- In2O3 (Ia-3) with F on 2.08% of the O sites (9.5×10²⁰ cm⁻³), periodic array of neutral dopants, at the undoped r2SCAN lattice, site symmetry 1: r2SCAN (remark: not checked against measurements) mean nearest-neighbor distance of F 2.325 Å, shortest nearest-neighbor distance of F 2.222 Å, longest nearest-neighbor distance of F 2.432 Å, displacement of F from the lattice site 0.12 Å, mean nearest-neighbor distance of the replaced atom in the undoped host 2.188 Å
- heavily fluorine-doped In2O3 (Ia-3) with 4.17% oxygen-site substitution (1.9×10²¹ cm⁻³), periodic array of neutral dopants, at the undoped r2SCAN lattice, site symmetry 1: r2SCAN (remark: not checked against measurements) mean nearest-neighbor distance of F 2.324 Å, shortest nearest-neighbor distance of F 2.218 Å, longest nearest-neighbor distance of F 2.443 Å, displacement of F from the lattice site 0.11 Å, mean nearest-neighbor distance of the replaced atom in the undoped host 2.188 Å